Pb₂Zn₃S₄Se (space group #44) / GGA-PBEsol / E_form -0.53 eV/atom
TaW2N3 (space group Cm), on the lattice of TaNb2N3 / optB88-vdW / calculated bandgap energy 0.00 eV
In₂Hf₂O₇ (indium hafnium oxide) (space group #12) / vdW-DF-cx (remark: doubtful: it includes the strain energy of another functional's geometry) / E_form -2.70 eV/atom
Ni4AgCuSn2 (space group R-3m) / r²SCAN / density of states within about 0.2 eV of the Fermi energy 0.502 states/eV per atom
Ge₃Si₃N₈ (space group #6), +1% uniaxial strain parallel to [001] / rev-vdW-DF2 (remark: doubtful) / hole eff. mass (directional harmonic avg.) 1.305 m_0
NaBiO₂ (sodium bismuth oxide) (space group #99) / HSE06@PBE / calculated smallest valence-to-conduction band gap at the same k-point 2.068 eV
bracewellite (HCrO₂) / r²SCAN / highest spin moment of any atom 2.913 μ_B
Ge₂AsP, 2D form, in-plane strain: +4.5%, biaxial / GGA-PBE (remark: doubtful) / ionization potential (IP) 5.32 eV
GeBiSbTe₄ (space group #160) / rVV10 / average volume per atom 32.7 Å³/atom
ZrTi₃Ge₄Si₄ (space group #5) / r²SCAN / shortest center-to-vertex distance in the Ti coordination polyhedron 2.587 angstrom / largest Ti–ligand distance in the first coordination shell 3.332 angstrom
IrRuCo₂ intermetallic (space group #123), with the lattice vectors of TaRuCo₂ / GGA-PBE / density of states within about 0.2 eV of the Fermi energy 1.348 states/eV per atom / average Fermi velocity 3.686 10⁵ m/s / spin polarization ratio near the Fermi energy -10.04 % / highest spin moment of any atom 0.989 μ_B / intraband plasma frequency ωp (isotropic average) 6.945 eV / bare in-plane plasma frequency ωp,ab 7.056 eV
K₂AuAs (potassium gold arsenide) (space group #63), biaxially strained by -1% in the (001) plane / GGA-PBEsol (remark: doubtful) / εs 13.0